Computed values

CHC adsorbates on η2-CuAl(001) with Al/Cu termination, b < c < a axis convention, 1.23 nm² cell; RPBE//rev-vdW-DF2 (remark: not checked against measurements); integral formation energy per adsorbate at 0.8 nm⁻², CH4(g)/H2(g) references 4.02 eV
4H-SiC, complex formed by scandium replacing silicon and vanadium replacing silicon, 4H polytype, charge -1, spin 1/2, on the quasi-cubic site of Si and the quasi-cubic site of Si, about C1 symmetry, nucleus: Si with 4 C at 1.83 to 1.90 Å, 3.15 Å from the atom with the most spin; hybrid DFT (HSE06) (remark: the isotropic part lacks core polarization); ²⁹Si HFC Axx (principal value of smallest magnitude) -22.7 MHz; middle principal silicon-29 HFC value by magnitude -23.2 MHz; ²⁹Si principal hyperfine coupling constant of largest magnitude -27.0 MHz
amorphous SiO2 surface with 4.1 OH groups per nm², band of the O-H stretch of hydrogen-bonded OH bonded to Si (the lower in wavenumber of 2 such; one mode per cell) at the reacting site before the step O-H* + SiMe3(NEt2) → O-SiMe2(NEt2)* + CH4, 1.5 nm² cell; r2SCAN+rVV10 (remark: such values missed their lab check in r2SCAN+rVV10; one small patch, and a learned potential made the glass); harmonic vibrational wavenumber ν̃ 3443 cm^-1; harmonic frequency of the deuterated isotopologue (D replacing H) 2510 cm^-1
hydroxylated monoclinic HfO2(001), with 7.6 bridging OH per nm², band of the Mo-Cl stretch of Cl bonded to Mo (one mode per cell) at the reacting site before the step O-H* + O-MoO2Cl* → (O)2MoO2* + HCl (earlier: MoO2Cl2 binds at O-H and loses Cl as HCl), 1.1 nm² cell; r2SCAN+rVV10 (remark: such values missed their lab check in r2SCAN+rVV10; less sure, as it couples to atoms that were held); harmonic vibrational wavenumber ν̃ 319 cm^-1; harmonic frequency of the deuterated isotopologue (D replacing H) 318 cm^-1
amorphous In-Ga-Zn oxide (In:Ga:Zn = 3:1:1), In atom (bonded to 5 O; 3.92 Å from the defect) at an O vacancy holding two H (charge 0; as two H on metals; the missing O was bonded to 3 In and 1 Zn; nearest metals In at 2.1 Å, In at 2.1 Å, Zn at 2.3 Å, In at 2.5 Å and Zn at 2.9 Å); DFT (r2SCAN) (remark: not checked against measurements; a learned potential made the glass; with the core hole its sign may differ); In 1s binding energy shift without final-state effects, relative to the In average in the defect-free film 0.49 eV; defect-induced initial-state shift in the In 1s binding energy of the same atom 0.27 eV
zinc blende GaAs (F-43m), platinum replacing gallium, charge 0, spin 3/2, about Td symmetry, nucleus: As with 4 Ga at 2.45 to 2.46 Å, 10.12 Å from the atom with the most spin, mean of 12 alike; DD-PBE0 on HSE06 geometries (remark: the ground state is unsure; the isotropic part lacks core polarization); A_iso(⁷⁵As) 4.26 MHz; ⁷⁵As anisotropic hyperfine constant b (A∥ = a + 2b) 0.80 MHz
gaseous AlHF2, name: difluorohydridoaluminium; binary-encounter-Bethe (BEB) theory on G0W0 levels//ωB97X-D3(BJ) (remark: not checked against measurements); total electron ionization cross section at 15 eV 0.114 Å²; total electron ionization cross section at 20 eV 1.04 Å²; total electron ionization cross section at 30 eV 2.70 Å²; total electron ionization cross section at 50 eV 4.30 Å²; total electron ionization cross section at 70 eV 4.88 Å²; total electron ionization cross section at 100 eV 5.06 Å²
gaseous Te2, name: ditellurium; binary-encounter-Bethe (BEB) theory on G0W0 levels//ωB97X-D3(BJ) (remark: not checked against measurements); Maxwellian EII rate coefficient at kT_e = 2 eV 1.2e-15 m³/s; Maxwellian EII rate coefficient at kT_e = 3 eV 7.2e-15 m³/s; Maxwellian EII rate coefficient at kT_e = 5 eV 3.3e-14 m³/s; Maxwellian EII rate coefficient at kT_e = 10 eV 1.2e-13 m³/s
amorphous oxide with a metal composition of In:Ga:Zn = 1:2:1, In atom (with a share of the trapped electrons; neighbours O at 2.06, 2.14, 2.26 and 2.35 Å; nearest metal Ga at 2.60 Å; 3.8 Å from the defect) at interstitial H (charge -1; as a hydroxyl; nearest metals Zn at 2.3 Å, Zn at 2.4 Å, Zn at 2.6 Å, Ga at 2.8 Å and Ga at 3.5 Å); HSE06 on r2SCAN geometries (remark: such values missed their lab check, which had only other elements; a learned potential made the glass; metals trap two of the electrons, and in HSE06 such forms are almost never as stable as charge +1; includes a lasting rearrangement of the glass); C_Q (e²qQ/h) of ¹¹⁵In -388 MHz; EFG asymmetry parameter η 0.58
amorphous InGaZnO4, In atom (neighbours O at 2.08, 2.10, 2.12, 2.18 and 2.23 Å; nearest metal Ga at 2.98 Å; 2.53 Å from the defect) at an O vacancy (charge +2; the missing O was bonded to 1 In, 1 Ga and 2 Zn; nearest metals Zn at 1.9 Å, Ga at 2.0 Å, Zn at 2.4 Å, In at 2.5 Å and Ga at 3.2 Å); r2SCAN ΔSCF (remark: not checked against measurements; a learned potential made the glass; without the cell's charged background, about 0.2 eV higher per unit of positive charge); In 3d core-level shift (CLS) from the mean In binding energy in the pristine film 0.11 eV
amorphous In-Zn-O with In:Zn = 1:3, Zn atom (with a share of the trapped electrons; neighbours O at 2.00, 2.09 and 2.14 Å; nearest metal Zn at 2.47 Å; 1.85 Å from the defect) at an O vacancy holding one H (charge -1; as H on metal; the missing O was bonded to 1 In and 3 Zn; nearest metals Zn at 1.5 Å, Zn at 1.9 Å, In at 2.2 Å, Zn at 2.7 Å and Zn at 2.9 Å); DFT (r2SCAN) (remark: a learned potential made the glass; it may ionize in a larger cell; metals trap two of the electrons, and in HSE06 such forms are almost never as stable as charge +1); increase in s-electron count within the atomic sphere relative to the same atom without the defect 0.07
gaseous Mo(MeCp)(CO), name: carbonyl(methylcyclopentadienyl)molybdenum; CCSD(T)//ωB97X-D3(BJ) (remark: not checked against measurements; a ground state's spin is unsure); EA (vertical) 0.71 eV; vertical detachment energy of the anion 0.88 eV
HF-promoted aqueous hydrolysis of SiH3-Br at the Si-Br bond, 3 further explicit waters, etchant at 1 mol/L, associative path; r2SCAN-D4/SMD//B3LYP-D4 (remark: this method missed its lab check; another of the molecules may react from a side branch more easily; another path, with a much lower barrier, may be taken instead; rough, as its top isn't a saddle); Δ‡G at 25 °C (greatest increase from the reactants or any preceding local minimum) 29.3 kJ mol⁻¹; lg(k/s⁻¹) per bond from Eyring theory at 25 °C and c(etchant) = 1 mol/L 7.7
a single Ta adatom at a close-packed step of Nb(110); RPBE (remark: the same calculation in r2SCAN+rVV10 missed its lab check on metal adatoms; the slab's magnetism may be an artefact); adsorption energy at the step foot, relative to the free atom (negative = bound) -6.765 eV
aluminum on the zinc site near the interface of a-Al2O3 on a-InGaZn4O7, 0.0 Å into the amorphous Al2O3 from interface 2, at a site bonded to 3 O; hybrid DFT (HSE06) (remark: one site in one model); total spin magnetisation in charge state +1 0.00 μB; length of the shortest bond formed by the Al atom, with O, charge state +1 1.820 Å; IAO charge of the Al atom, charge state +1 1.32 e
reaction Sc(acac)3* → Sc(acac)2* + acac* on Al/Sc-terminated Al3Sc(111) precovered with 1.5 acac per nm², 2.03 nm² cell, acac: acetylacetonate; harmonic transition-state theory on r2SCAN+rVV10//rev-vdW-DF2 (remark: the same calculation in rev-vdW-DF2 missed its lab check on clean surfaces' barriers; the saddle has no imaginary mode on a rigid slab; DFT didn't follow the whole path; may be too fast, as any rise to the separated fragments isn't counted); log10(kf/s⁻¹) at 200 °C -0.9; log10(kf/s⁻¹) at 300 °C 1.5; log10(kf/s⁻¹) at 400 °C 3.2; log10 of the reactive sticking probability at 300 °C, assuming no blocking by the layer -0.1